Calculated properties

low-density non-crystalline InGaZnO<sub>4</sub> (mass density 4.75 g/cm³), O atom (neighbours Ga at 1.84 Å (which has 4 O), Ga at 1.86 Å (3 O), Zn at 1.91 Å (4 O); 2.99 Å from the defect) at an O vacancy with one H 3.6 Å away (charge 0; as H on metal; the missing O was bonded to 1 In, 2 Ga and 1 Zn; the metals nearest to the vacant site are Ga at 1.8 Å, Zn at 2.7 Å, Ga at 3.0 Å, Ga at 3.4 Å and Ga at 3.7 Å)
functional: LAK on r2SCAN geometries
remark: a learned potential made the glass; this form is never the stable one in HSE06
s-projected atomic spin population (PAW sphere): 0.010 electrons
p-orbital spin population in the atom's PAW sphere: 0.069 electrons